| crystal | symmetry | case | method | remark | result |
|---|---|---|---|---|---|
| HfZrO4 | Pc | Al on Zr's site next to Ta on Hf's site, polar orthorhombic phase, Hf and Zr in alternate (001) planes, charge -1, spin 1/2, about C1 symmetry, nucleus: Zr with 7 O at 2.05 to 2.31 Å, 3.43 Å from the atom with the most spin | HSE06 | hardly checked against measurements for such a metal; the isotropic part is numerically unsure by about 3 MHz; the isotropic part lacks core polarization | A(⁹¹Zr) principal value (smallest in magnitude) -2.78 MHz; intermediate-magnitude principal value of the ⁹¹Zr hyperfine tensor -3.52 MHz; ⁹¹Zr hyperfine interaction tensor eigenvalue of greatest magnitude -3.90 MHz |
| α-quartz GeO₂ | P3₁21, No. 152 | (Al_Ge–Hf_Ge) defect complex, q = 0, S = 1/2, approximately C1 symmetry | PBEsol on HSE06 geometries | HSE06, which gave the structure, may spread the hole too far | summed spin population Σρ(Al) -0.01 electrons; summed spin population Σρ(Ge) 0.00 electrons; summed spin population Σρ(Hf) 0.00 electrons; summed spin population Σρ(O) 1.02 electrons |
| reaction of H₃PO₄ with Si(OH)₂F–OSiH₃ (model compound for SiO₂) that cleaves the Si–O linkage in aqueous solution | - | 2 additional explicit H₂O, etchant at 1 mol L⁻¹, associative reaction path | ωB97M-V/C-PCM//B3LYP-D4 | this method missed its lab check | activation free energy at 25 °C (largest rise from the reactants or any earlier minimum) 54.0 kJ/mol; log10 of the per-bond transition state theory rate in s⁻¹ at 25 °C in 1 M etchant 3.3 |
| an SnS-type monolayer of SnGeSe2 (Ge and Se above, Sn and Se below) | - | in a form with no polar shift, on the polar form's lattice | r2SCAN+rVV10 | not checked against measurements | energy referenced to the polar state 332.49 meV per 4-atom cell |
| B substituting for the Ge atom at a dangling-bond site (three Ge back bonds) near the GeO₂/Ge(001) interface | - | z = 0.8 Å into Ge, with z = 0 at interface 1 | TASK | one site in one model; the same calculation in HSE06 missed its lab check | energy of the 0/-1 charge transition level above the valence-band maximum of germanium 0.24 eV |
| one oxygen atom introduced into the amorphous Ni₆₀Nb₄₀ structure | - | in a single cell, at the most stable site, nearest Nb atoms at 2.14, 2.18, 2.25, 2.26, 2.26, 2.72 Å | r2SCAN | a most stable site has a host atom moved to another place, and a lower one may have been missed; a learned potential made the glass | wavenumber of the lowest of three localised oxygen modes in a rigid host 293 1/cm; median of the three oxygen vibration frequencies in the frozen-host approximation 336 1/cm; ν_max of the three O modes (host fixed) 382 1/cm |
| gaseous TiH | - | name: titanium monohydride | r2SCAN-D4//ωB97X-D3(BJ) | - | adiabatic electron affinity EA_ad 0.54 eV |
| amorphous indium-gallium oxide (3:1 In:Ga) | - | Ga atom (bonded to 4 O; 3.02 Å from the defect) at an O vacancy holding two H (charge 0; as two H on metals; the missing O was bonded to 2 In and 2 Ga; nearest metals Ga at 1.8 Å, In at 2.3 Å, Ga at 2.5 Å, In at 2.6 Å and Ga at 3.5 Å) | HSE06 on r2SCAN geometries | such values missed their lab check; a learned potential made the glass | nuclear quadrupole coupling constant C_Q of ⁷¹Ga -13.4 MHz |
| oxygen-vacancy–fluorine complex near the interface of an amorphous ZrO₂ film on amorphous Al₂O₃ | - | d_int = 5.2 Å (in a-Al₂O₃, from interface #1) | HSE06 | one site in one model | total spin magnetic moment (q = +3) 0.00 Bohr magnetons; shortest bond length of the F atom, to Al, charge state +3 1.787 Å; intrinsic atomic orbital (IAO) partial charge of F in charge state +3 -0.47 e |
| amorphous indium-zinc oxide (1:2 In:Zn) | - | O atom (bonded to 3 In and 1 Zn; 3.21 Å from the defect) at an O vacancy holding one H (charge +1; as H on metal; the missing O was bonded to 2 In and 2 Zn; nearest metals Zn at 1.9 Å, In at 2.3 Å, Zn at 2.6 Å, In at 2.7 Å and Zn at 3.1 Å) | HSE06 on r2SCAN geometries | such values missed their lab check; a learned potential made the glass; the sign means little, as η is near 1 | ¹⁷O QCC (C_Q) -2.12 MHz |
| CH₃ adsorbed on the silicon-terminated (112) face of tetragonal MoSi₂ already covered with 19.4 molybdenum atoms per square nanometer | - | periodic surface cell of 1.24 square nanometres | rev-vdW-DF2 | the surface itself rearranges; the layer rearranges into a lower form than its reference | adsorbate net charge from Bader charge analysis -0.47 e; ΔΦ_ads 0.07 eV; highest harmonic vibrational frequency of the adsorbate 2998 1/cm |
| α-AlF3(01-12) at its fivefold site | - | reaction Al(N2H4)2* + 3 F* → Al vacancy + AlF3(N2H4)2(g) at a top Al atom (originally bonded to 5 F), 1.92 nm² cell | RPBE//r2SCAN+rVV10 | not checked against measurements; a state may be metastable | etch product desorption energy 1.99 eV |
| glassy InGaZnO₄ | - | one Ar atom, at one cell's bottleneck, in a ring of 3 Ga, 2 In and 5 O atoms, centred 1.79 Å from the nearest atom of the undisturbed glass, closest contact Ar to O 2.47 Å | r2SCAN+rVV10 | a learned potential made the glass; bonds of the glass change; a lower path may be missing | jump distance 5.4 Å; maximum net host-atom displacement Δr_max for the jump 1.0 Å; ETS − E(shallower site) for that single hop at coarser settings 1.74 eV; diffusion barrier of that individual hop from its more stable site, with coarser settings 3.15 eV |
| the reaction Pt(CH3)3Cp(g) + 8 (CH3)2NNH2(g) → Pt(s) + 8 CH3NCH2(g) + 8 HCN(g) + 15 H2(g) | - | - | CCSD(T) with measured sublimation enthalpies | - | heat of reaction at 298 K (ΔH) 8.31 eV |
| NaCl | Fm-3m | in tension along [100], other stresses relaxed | r2SCAN | past the first instability in r2SCAN | dilatation at 14.4% applied strain in tension 10.6 %; dilatation at 15% applied strain in tension 11.0 %; dilatation at 15.6% applied strain in tension 11.5 %; dilatation at 16.2% applied strain in tension 12.0 %; dilatation at 17.5% applied strain in tension 12.9 %; dilatation at 20% applied strain in tension 15.0 % |
| MoOCl₄(ads) → MoOCl₃(ads) + Cl(ads) on Mo(321) at an Al precoverage of 5.4 nm⁻² | - | periodic surface cell of 1.11 square nanometres | harmonic transition-state theory on rev-vdW-DF2 | this method missed its lab check on clean surfaces' barriers; may be too fast, as any rise to the separated fragments isn't counted | log10 of the probability of reaction per surface impingement from the gas at 300 °C 0.0 |
| CuCl(110) | - | ligand transfer Cl* + Hacnac → acnac* + HCl (acnac = 4-iminopent-2-en-2-olate), which hands acnac to a top Cu atom (originally bonded to 3 Cl), 1.60 nm² cell | RPBE//r2SCAN+rVV10 | not checked against measurements; other bonds change too; the whole slab distorted, so it may not be the real surface | E_ads of the reactant prior to reaction (more negative = stronger binding) 0.17 eV |
| the reaction SiH2Cl2* → SiHCl2* + H* on Co/Si-terminated CoSi(100) precovered with 0.6 iPr-dad per nm² | - | 1.56 nm² cell, iPr-dad: 1,4-diisopropyl-1,4-diazabutadiene | RPBE//rev-vdW-DF2 | an adsorbed state may be short-lived | activation energy (Ea) relative to the adsorbed reactant state 0.39 eV |
| unsupported 8-cation-layer (101) slab cleaved from ferroelectric o-HfO₂ (Pca21) | - | top and bottom surfaces each with 3 adsorbed HCl per 36 Å² cell, polar direction c | r2SCAN+rVV10 | not checked against measurements; includes the effect of the field from its faces' net charge; it may have no barrier to the lower form; only metastable | surface excess stress per side of the slab, parallel to the 5.01 Å cell axis (negative if compressive) -2.88 N/m; excess stress per surface transverse to the 5.01 Å cell edge (positive values tensile) -1.53 N/m; abs. excess shear stress (per face, along the 5.01 Å cell axis) 1.03 N/m |
| ligand-exchange reaction SiH₂I₂ + Si(CH₃)₃[N(CH₃)₂] → SiHI₂N(CH₃)₂ + SiH(CH₃)₃ in the gas phase | - | - | ωB97M-V//ωB97X-D3(BJ) | - | Eckart κ(T) for the highest transition state at T = 100 °C 1; Eckart κ(T) for the highest transition state at T = 200 °C 1; Eckart κ(T) for the highest transition state at T = 300 °C 1; Eckart κ(T) for the highest transition state at T = 400 °C 1 |
| bixbyite Y₂O₃ | - | (N_O–Si_Y) defect complex, C1 geometry, q = 0 | RPBE at r2SCAN's lattice | - | N-Si bond distance at the defect site 1.749 Å; average distance between the defect Si atom and 3 neighboring O atoms 1.738 Å |
| CH₃Cl adsorbed on the Hf/N termination of HfN(100) | - | - | optB88-vdW//rev-vdW-DF2 | the same calculation in rev-vdW-DF2 missed its lab check | E_ads (negative if bound) -0.65 eV; formation energy relative to CH₄(g), HCl(g) and H₂(g) 0.18 eV |
| silicon (100)-(2×1) surface whose dimers each carry one NH₂ and one H, with NH₂ always on the same side of the row | - | etch step (*Si)2(*SiH)Si(NH2) + HF(g) + HF(g) → (*Si)2(*SiH)SiF + HF(g) + NH3(g) (HF replacing NH2, with a second HF as the proton's relay), lateral cell size: 1.18 nm² | RPBE//r2SCAN+rVV10 | r2SCAN+rVV10 missed its lab check on barriers; a higher saddle may lie on the way; the saddle covers only a later part of the step; the saddle covers only part of the step | Ea,rev (from adsorbed products) 0.19 eV |
| N at the O site near the SiO₂-on-GaN polar-face interfaces | - | 2.6 Å from the N-face GaN (0001̄) interface (interface 2) into the amorphous SiO₂, bonded to 2 Si | HISS | one site in one model; the same calculation in HSE06 missed its lab check | energy of the +1/0 transition level relative to the valence-band edge of GaN 1.43 eV; energy of the 0/-1 transition level relative to the valence-band edge of GaN 2.64 eV |
| gas-phase elimination of N,N'-dimethylacetamidine from Ir(Me-amd)(CO)₂ + HCl, forming IrCl(CO)₂ | - | HMe-amd: N,N'-dimethylacetamidine, Me-amd: N,N'-dimethylacetamidinate | PBE0-D3(BJ)//ωB97X-D3(BJ) | the same calculation in ωB97M-V missed its lab check on activation energies; the saddle lies below the separated products | enthalpy barrier at 298 K with respect to the free reactants on the singlet potential energy surface -6.1 kJ/mol |
| amorphous In-Ga-Zn oxide (In:Ga:Zn = 1:3:2) | - | In atom (bonded to 6 O; 3.62 Å from the defect) at an O vacancy holding one H (charge -1; as H on metal; the missing O was bonded to 2 Ga and 1 Zn; nearest metals Ga at 1.6 Å, Zn at 1.7 Å, Ga at 1.9 Å, Ga at 2.9 Å and Zn at 3.4 Å) | LAK on r2SCAN geometries | such values missed their lab check, which had only other elements; a learned potential made the glass; it may ionize in a larger cell; metals trap two of the electrons, and in HSE06 such forms are almost never as stable as charge +1 | ¹¹⁵In NMR quadrupolar coupling parameter C_Q 124 MHz |
| C-doped AlSb (F-43m, 6.25% of Al sites substituted, 1.1×10²¹ cm⁻³) | - | non-SOC calculation, ordered array of charge-neutral dopants, undoped r2SCAN+rVV10 cell parameters | LAK on r2SCAN geometries | not checked against measurements | total magnetization per dopant atom 0.88 Bohr magnetons; C local moment 0.08 Bohr magnetons; magnetic moment on the atoms neighboring C 0.31 Bohr magnetons |
| magnesium and molybdenum co-doped tetragonal-phase ZrO₂ (P42/nmc), at 6.25% and 6.25% of cation sites, respectively | - | zero pressure, one Zr₂₈Mg₂Mo₂O₆₄ SQS | r2SCAN+rVV10 | - | V per cation 33.64 Å^3 |
| Sc adatom on a free-standing 1T-HfSe₂ monolayer containing a single top-layer Se vacancy | - | adsorbed from below | r2SCAN+rVV10 | - | Bader charge of Sc 1.44 e; shortest Sc-Se distance 2.50 Å; shortest Sc-Hf distance 3.23 Å |
| potassium interstitial near the heterointerface of an amorphous SiO₂ film on amorphous InGaZnO₄ | - | 2.0 Å into the amorphous SiO2 from interface 2, bonded to 6 O at charge +1, Fermi level at the VBM of amorphous InGaZnO4, against bcc K | HISS | one site in one model; a hybrid's energy for a metal is a doubtful reference; not checked against measurements | formation energy of the defect with charge q = +1 -5.55 eV |
| amorphous gallium-zinc oxide (1:1 Ga:Zn) | - | Zn atom (bonded to 4 O at 1.90 to 2.01 Å), quenched, defect-free, sample ID 7 | r2SCAN | such values missed their lab check; a learned potential made the glass | ⁶⁷Zn quadrupole coupling C_Q (eQV_zz/h) 21.9 MHz; electric field gradient asymmetry parameter 0.56 |
| 2H-AlN | - | (Sc_Al–Hᵢ) defect complex, spin-polarized, total moment 1 μB at charge state 0 and 0 μB at charge state -1 | HSE06 | one charge is never the lowest (negative U); such barriers missed their lab check, and real ones can be far lower | Eb,n (classical, CC diagram, q = 0 before capture) 0.87 eV; activation barrier for capture of an electron at charge 0, Marcus model 1.18 eV; classical h⁺ capture barrier (CCD curve crossing, q_initial = -1) 0.47 eV; Marcus barrier for hole capture in charge state -1 0.17 eV |